Calculated properties

fluorinated monoclinic HfO2(-111), with 18.3 F per nm², surface F atom (bonded to Hf; 0.5 Å below the adsorbate-free surface's top heavy atom) beside intact adsorbed dicobalt hexacarbonyl tert-butylacetylene, coverage 0.76 per nm²; r²SCAN on r²SCAN+rVV10 geometries (remark: the surface is metastable, as it has a lower form; a bond of the surface opens); net Bader charge of the fluorine atom in the ground state -0.68 e
PtF adsorbed on Pt(111); r²SCAN+rVV10//rev-vdW-DF2 (remark: the same calculation in rev-vdW-DF2 missed its lab check); ΔEf (vs. Pt(s), HF(g), H2(g)) 0.98 eV
amorphous In-Ga oxide (In:Ga = 1:1), O atom (bonded to 2 In and 1 Ga; 2.99 Å from the defect) at interstitial H (charge -1; as H on metal; nearest metals Ga at 1.5 Å, Ga at 1.7 Å, Ga at 2.9 Å, In at 3.0 Å and In at 3.3 Å); LAK on r²SCAN geometries (remark: such values missed their lab check; a learned potential made the glass; usually not the lowest form at this charge); oxygen-17 quadrupolar coupling C_Q 4.45 MHz
MgSe4Zn3 (P-43m, #215), Sr_Zn center, chemically ordered alloy; HSE06 hybrid DFT; single stable charge state of the dopant 0.00 e
theta-Al2O3 (C2/m), Hf on Al's site next to interstitial H, charge +1, spin 1/2, on the Al site with 6 O at a mean 1.93 Å, about Cs symmetry, nucleus: O with 1 H at 1.09 Å and 3 Al at 1.83 to 2.01 Å, 1.09 Å from the atom with the most spin; PBEsol on HSE06 geometries (remark: this charge is never the stable one); isotropic part of the ¹⁷O hyperfine tensor -159 MHz; ¹⁷O dipolar hyperfine coupling T (A∥ = a_iso + 2T) -18.6 MHz; ¹⁷O CQ -3.55 MHz; integrated spin magnetization in the atom's Voronoi volume 0.115 electrons
F diffusion along the bcc Mo Σ3[1-10](112) STGB; r2SCAN meta-GGA (remark: this method missed its lab check); activation enthalpy of diffusion in the [1-10] direction, including any defect formation enthalpy 0.86 eV; activation enthalpy of diffusion in the [11-1] direction, including any defect formation enthalpy 1.01 eV; minimum activation energy over directions, referenced to bulk diffusion 0.29 eV; Qgb,min − Q_bulk + E_seg -0.69 eV
the aqueous cleavage of the Sc-N bond of Sc(OH)2(H2O)-NHSc(OH)2(H2O) (a cluster model of ScN) by H3PO4, 3 further explicit waters, etchant at 1 mol/L, a path on which the metal first binds the new group; PBE0-D3(BJ)/SMD//B3LYP-D4 (remark: this method missed its lab check; the metal has fewer neighbors than in many solids, so may react far more easily than its film; the metal may hold too few waters; ωB97M-V's barriers on metals are below measured ones; forms with a further bridge, which can be much lower, were left out); activation free energy at 25 °C (largest rise from the reactants or any earlier minimum, on or off the pathway) 63.3 kJ mol⁻¹; log10(k_Eyring/s⁻¹) per bond at 25 °C with 1 mol/L etchant 1.7
Sr:Hf0.5Zr0.5O2 in the antipolar Pbca phase, 6.25 cation% Sr, with compensating V_O on 3.12% of O sites, polar-phase (001) in-plane lattice, ε∥ = -2%, this phase in its lowest-energy epitaxial orientation, single quasirandom Hf15Zr15Sr2O62 supercell; r²SCAN+rVV10; Q_Bader(Sr), mean 1.60 e; Q_Bader(Hf), mean 2.72 e; Q_Bader(Zr), mean 2.68 e; Q_Bader(O), mean -1.36 e
molybdenum phosphide (MoP) (P-6m2, #187), vacancy-mediated migration of iron, on the Mo sublattice, in a pair with one Mo vacancy; PBEsol on r²SCAN geometries (remark: the same calculation in r2SCAN missed its lab check); Ea for diffusion at constant cv 3.85 eV
cadmium telluride (CdTe), Cu_i center, in the energetically most favorable arrangement on its migration route; HSE06 hybrid DFT (remark: a rival form or path lies close; not checked against measurements); minimum eigenvalue of the elastic dipole tensor P(q = +1), electron chemical potential at the VBM (positive for a defect that expands the host) 2.8 eV; middle eigenvalue of the elastic dipole tensor, charge state +1, EF at the valence band maximum (positive for lattice expansion) 2.8 eV; elastic dipole tensor, max. principal value (q = +1, EF at VBM, > 0 for expansion) 4.6 eV
gallium arsenide (GaAs), C_As-Se_As pair, charge 0, Cs symmetry, local vibrational mode: the 3rd highest of 3, mainly a stretch of Ga-C; r2SCAN meta-GGA; harmonic wavenumber 545 cm^-1; vibrational wavenumber in the harmonic approximation using a cell with 64 sites and a single k point 547 cm^-1; harmonic frequency with ¹³C substituted for ¹²C at the defect C atom 525 cm^-1
gas-phase reaction Ta(N(CH3)2)5 + Si2H6 → TaH(N(CH3)2)4 + CH3N(CH3)SiH2SiH3; PBE0-D3(BJ)//ωB97X-D3(BJ) (remark: not checked against measurements); ΔH‡(298 K) relative to separated reactants on the singlet surface 28.8 kJ mol⁻¹
amorphous oxide with a metal composition of In:Ga:Zn = 5:1:6, metal atom (of those within 4 Å) whose 1s level changes most at an O vacancy (charge +2); LAK ΔSCF on r²SCAN geometries (remark: not checked against measurements; a learned potential made the glass; without the cell's charged background, about 0.2 eV higher per unit of positive charge; some sites include a lasting rearrangement of the glass); avg. ΔBE(Zn 2p) (14 Zn sites, vs. mean Zn BE of the defect-free film) 0.53 eV; lowest Zn 2p chemical shift from the mean zinc binding energy in the defect-free film (14 sites where the atom is zinc) -0.33 eV; ΔBE(Zn 2p) relative to the Zn mean in the defect-free film (max of 14 Zn sites) 0.98 eV; avg. ΔBE(Zn 2p) (5 sites bonded to 3 O, vs. mean Zn BE of the defect-free film) 0.86 eV; avg. ΔBE(Zn 2p) (8 sites bonded to 4 O, vs. mean Zn BE of the defect-free film) 0.34 eV
thermal ALD of Rh on Rh(111) from [RhCl(CO)2]2, then AlH3(N(CH3)3), doses: 10 Pa for 2 s then 100 Pa for 10 s, with 5 s purges; a mean-field microkinetic model on RPBE//rev-vdW-DF2 (worse than guessing on published processes) (remark: this model missed its lab check; the model has no sink for the precursor's carbon, so any that stays limits growth; some by-products' volatility is assumed; saturation is unsure, as dense layers rebuild the surface; unlimited, CVD-like growth from an endless supply of gas, off the film's composition, with solid C favoured; the co-reactant alone keeps depositing its own metal; not yet steady); net Rh loading per cycle at T = 300 °C 350 atoms/nm²
Pd-for-Ru substitution in amorphous Ru37Ta37N26, sample mean, one value per site; r2SCAN meta-GGA (remark: not checked against measurements; a learned potential made the glass; only 2 sites gave a value); substitution energy relative to bulk Pd and bulk Ru 0.17 eV
amorphous Ga-Zn oxide (Ga:Zn = 1:1), O atom (bonded to 1 Ga and 2 Zn at 1.84 to 1.96 Å) (the higher in coupling of 2 such), defect-free, quenched sample 5; HSE06 on r²SCAN geometries (remark: such values missed their lab check; a learned potential made the glass); oxygen-17 quadrupolar coupling C_Q 6.14 MHz
LaF3(0001) slab, reaction La* + 3 F* + 2 Hdmae(g) → La vacancy + LaF(dmae)2(g) + 2 HF(g) (dmae = 2-dimethylaminoethoxide) at a top La atom (originally bonded to 9 F), cell area 1.33 nm²; HSE06-D3(BJ)//r²SCAN+rVV10 (remark: r2SCAN+rVV10 missed its lab check on which materials etch); total reaction energy per atom removed 6.09 eV
hydrogenated amorphous silicon carbide (a-SiC:H, 42 at.% H, Si40C44H60 cell), reaction Si-C + CH3OH → Si-OCH3 + H-C of one molecule with one Si-C bond, single reactive Si–C bond (1.91 Å, chosen for low TS energy), attacked Si coordinated to 1 H and 3 C, leaving C coordinated to 1 H and 3 Si, making 101°, 103° and 131° with the bond; transition-state theory on r²SCAN+rVV10 (remark: not checked against measurements; the glass is a bond-switching model; may be several orders of magnitude too high; no tunnelling or back reaction); log10 of the rate constant in s⁻¹ from the pre-reaction complex at 25 °C -5.3; log10 per-bond rate (s⁻¹, equilibrated with 1 bar of gas, 25 °C) -19.9
H2O2-mediated Ge–O bond scission in the GeO2 model cluster GeF3-OGe(OH)3 in water without cleavage of the etchant's O–O bond, explicit solvation by 3 further H2O, 1 mol dm⁻³ etchant, by an associative mechanism; PBE0-D3(BJ)/SMD//B3LYP-D4 (remark: this method missed its lab check); activation free energy at 25 °C (largest rise from the reactants or any earlier minimum, on or off the pathway) 40.3 kJ mol⁻¹; log10(k_Eyring/s⁻¹) per bond at 25 °C with 1 mol/L etchant 5.7
free-standing slab model of the anatase (I41/amd) TiO2 (101) surface containing 6 cation layers, bare 2×1 supercell of 39 Å² with 1 Zr substituting for Ti, dopants at mid-film; r²SCAN+rVV10 (remark: not checked against measurements); mean change on doping in the bond vectors of cation layer 1, counted from the surface, mean of both faces 0.01 Å; mean change on doping in the bond vectors of cation layer 2, counted from the surface, mean of both faces 0.01 Å; mean change on doping in the bond vectors of cation layer 3, counted from the surface, mean of both faces 0.07 Å
ruthenium monosilicide (RuSi) (Pm-3m, #221), vacancy-mediated migration of chromium, on the Ru sublattice, in a pair with one Ru vacancy; r2SCAN meta-GGA (remark: not checked against measurements; may not be converged with the cell's size); Eb(solute–vacancy), with Eb > 0 for attraction -0.21 eV
cyclo[C(CH3)(SiCl)CHCHCHCH] on ZrSi2(021), Si-terminated, axes c < a < b; rev-vdW-DF2; d(C–Si) in the adsorbate 1.98 Å; d(Si–Cl) in the adsorbate 2.14 Å
the gas-phase dissociative ionization e⁻ + Mo(vtms)(CO)5 → Mo(vtms)(CO)4⁺ + CO + 2 e⁻, vtms: vinyltrimethylsilane; B2GP-PLYP-D3(BJ)//ωB97X-D3(BJ) (remark: not checked against measurements; a structure keeps a stray imaginary mode); reaction threshold energy from thermochemistry at 0 K 8.82 eV
interstitial hydrogen in amorphous indium zinc oxide (In:Zn = 1:5), charge +1, hydroxyl O bonded to Zn at 1.93 and 1.97 Å, next O at 1.84 Å from H; r2SCAN meta-GGA (remark: a learned potential made the glass; this method's wavenumbers just missed their lab check); harmonic ν(O-H) 3376 cm^-1; O–H bond length 0.982 Å; Bader charge of H 0.60 e